O⁺ fragment ion production via e⁻ + TiOI2 → TiI2 + O⁺ + 2e⁻ in the gas phase by ωB97M-V//ωB97X-D3(BJ) (remark: not checked against measurements; unsure, as CCSD(T) disagrees) -> minimum energy thermochemically required for the reaction at 0 K 19.93 eV
bare Si0.5Ge0.5(100) slab with surface dimers buckled in a p(2 × 2) pattern, surface Ge atom (bonded to Si and Ge, and to Mo of the adsorbate; 0.5 Å below the adsorbate-free surface's top heavy atom) beside reacted MoO2Cl2 (split into ClMoO2 (on Ge and Si) and Cl (on Si)), adsorbed at an areal density of 0.82/nm² by r2SCAN on r2SCAN+rVV10 geometries (remark: one random arrangement of the alloy; other products may be lower) -> ground-state partial charge on Ge from Bader analysis -0.19 e, Ge Bader charge (core-hole state, incl. hole charge) -0.54 e